Computed values

With r2SCAN+rVV10, we obtain for a 2-atom Ti cluster on θ-TaN(0001) with a full layer of NH in the sites of the next N (lowest energy found, reactions with the surface allowed) (remark: this method missed its lab check; it reacts with the surface, and a lower structure may well be missing; the program warned about an electronic state; the slab's magnetism may be an artefact; an idealized termination) an energy released per atom when isolated adatoms aggregate into the cluster (positive if exothermic) of 0.04 eV, a formation energy per atom relative to the bulk metal of -1.73 eV and a per-atom atomization energy of the supported cluster, to free atoms and the bare surface of 6.61 eV. With RPBE, we obtain for a 6-atom cobalt nucleus on the clean NiAl(110) surface (lowest total energy among the structures sampled, no cluster-surface reaction) (remark: the same calculation in r2SCAN+rVV10 missed its lab check) an energy released per atom when isolated adatoms aggregate into the cluster (positive if exothermic) of 0.47 eV, a reaction energy for cluster(N) → cluster(N−1) + isolated adatom, all adsorbed of 0.70 eV, a formation energy per atom relative to the bulk metal of 0.93 eV, a per-atom atomization energy of the supported cluster, to free atoms and the bare surface of 3.42 eV, a fragmentation energy into adsorbed clusters of 4 and 2 atoms of 1.21 eV and a fragmentation energy into adsorbed clusters of 3 and 3 atoms of 1.43 eV. Calculations on a 4-atom Cu cluster on the bare, p(2×2)-reconstructed Si(100) surface with buckled dimers (lowest total energy among the structures sampled, no cluster-surface reaction) with HSE06+D3(BJ)//r2SCAN+rVV10 (remark: the same calculation in r2SCAN+rVV10 missed its lab check; the program warned about an electronic state) yield an energy released per atom when isolated adatoms aggregate into the cluster (positive if exothermic) of 0.36 eV, a per-atom atomization energy of the supported cluster, to free atoms and the bare surface of 3.22 eV and a fragmentation energy into adsorbed clusters of 2 and 2 atoms of 0.73 eV. With r2SCAN+rVV10, we obtain for a cluster of 3 copper atoms on the molybdenum (110) surface with half a monolayer of oxygen ordered (2×1) in threefold hollow sites (lowest total energy among the structures sampled, no cluster-surface reaction) (remark: this method missed its lab check) an energy released per atom when isolated adatoms aggregate into the cluster (positive if exothermic) of 0.29 eV, a formation energy per atom relative to the bulk metal of 0.85 eV and a per-atom atomization energy of the supported cluster, to free atoms and the bare surface of 3.29 eV. With DFT-PBEsol, we obtain for a 6-atom Ta cluster on TiN(111), with a full layer of O in the places of the next N (lowest form found, unreacted with the surface) (remark: the same calculation in r2SCAN+rVV10 missed its lab check; a larger cell may hold a lower, longer shape; rests on an intact structure that is metastable against reacting with the surface; an idealized termination) an energy released per atom when isolated adatoms aggregate into the cluster (positive if exothermic) of 0.11 eV, a reaction energy for cluster(N) → cluster(N−1) + isolated adatom, all adsorbed of 1.22 eV, a formation energy per atom relative to the bulk metal of 2.05 eV, a per-atom atomization energy of the supported cluster, to free atoms and the bare surface of 6.89 eV and a fragmentation energy into adsorbed clusters of 3 and 3 atoms of 4.16 eV. With DFT-PBEsol, we obtain for Ti3 cluster adsorbed on monolayer MoS$_{2}$ (lowest total energy among the structures sampled, no cluster-surface reaction) (remark: the same calculation in r2SCAN+rVV10 missed its lab check; rests on an intact structure that is metastable against reacting with the surface) an energy released per atom when isolated adatoms aggregate into the cluster (positive if exothermic) of 1.51 eV, a reaction energy for cluster(N) → cluster(N−1) + isolated adatom, all adsorbed of 3.11 eV, a formation energy per atom relative to the bulk metal of 1.27 eV and a per-atom atomization energy of the supported cluster, to free atoms and the bare surface of 4.55 eV. With DFT-PBEsol, we obtain for a 4-atom copper nucleus on clean WC(0001) (W-terminated) (lowest total energy among the structures sampled, no cluster-surface reaction) (remark: the same calculation in r2SCAN+rVV10 missed its lab check) an energy released per atom when isolated adatoms aggregate into the cluster (positive if exothermic) of 0.22 eV, a reaction energy for cluster(N) → cluster(N−1) + isolated adatom, all adsorbed of 0.34 eV, a formation energy per atom relative to the bulk metal of 0.11 eV, a per-atom atomization energy of the supported cluster, to free atoms and the bare surface of 3.97 eV and a fragmentation energy into adsorbed clusters of 2 and 2 atoms of 0.69 eV. Calculations on a 2-atom Pt cluster on bare monoclinic HfO2(-111) (lowest form found, unreacted with the surface) with DFT-PBEsol (remark: the same calculation in r2SCAN+rVV10 missed its lab check; rests on an intact structure that is metastable against reacting with the surface; a lower structure may have been missed) yield an energy released per atom when isolated adatoms aggregate into the cluster (positive if exothermic) of 0.58 eV and a reaction energy for cluster(N) → cluster(N−1) + isolated adatom, all adsorbed of 1.15 eV. With rev-vdW-DF2, we obtain for a 2-atom Ni cluster on bare β-Si3N4(0001) (lowest form found, unreacted with the surface) (remark: the same calculation in r2SCAN+rVV10 missed its lab check; the surface is metastable, as it has a lower form) an energy released per atom when isolated adatoms aggregate into the cluster (positive if exothermic) of 0.04 eV, a reaction energy for cluster(N) → cluster(N−1) + isolated adatom, all adsorbed of 0.08 eV and a formation energy per atom relative to the bulk metal of 0.30 eV. Calculations on Ag5 cluster on Al(111) (lowest total energy among the structures sampled, no cluster-surface reaction) with DFT-PBEsol (remark: the same calculation in r2SCAN+rVV10 missed its lab check) yield an energy released per atom when isolated adatoms aggregate into the cluster (positive if exothermic) of 0.33 eV, a reaction energy for cluster(N) → cluster(N−1) + isolated adatom, all adsorbed of 0.51 eV, a formation energy per atom relative to the bulk metal of 0.25 eV, a per-atom atomization energy of the supported cluster, to free atoms and the bare surface of 2.84 eV and a fragmentation energy into adsorbed clusters of 3 and 2 atoms of 0.60 eV. Calculations on a 1T-PtSe$_{2}$-monolayer-supported Ru4 cluster (lowest total energy among the structures sampled, no cluster-surface reaction) with HSE06+D3(BJ)//r2SCAN+rVV10 (remark: the same calculation in r2SCAN+rVV10 missed its lab check; rests on an intact structure that is metastable against reacting with the surface) yield an energy released per atom when isolated adatoms aggregate into the cluster (positive if exothermic) of 0.55 eV, a per-atom atomization energy of the supported cluster, to free atoms and the bare surface of 3.27 eV and a fragmentation energy into adsorbed clusters of 2 and 2 atoms of 1.76 eV. Calculations on Cu4 cluster on Pt(111) (lowest total energy among the structures sampled, no cluster-surface reaction) with RPBE (remark: the same calculation in r2SCAN+rVV10 missed its lab check) yield an energy released per atom when isolated adatoms aggregate into the cluster (positive if exothermic) of 0.12 eV, a reaction energy for cluster(N) → cluster(N−1) + isolated adatom, all adsorbed of 0.18 eV, a formation energy per atom relative to the bulk metal of 0.13 eV, a per-atom atomization energy of the supported cluster, to free atoms and the bare surface of 2.91 eV and a fragmentation energy into adsorbed clusters of 2 and 2 atoms of 0.39 eV.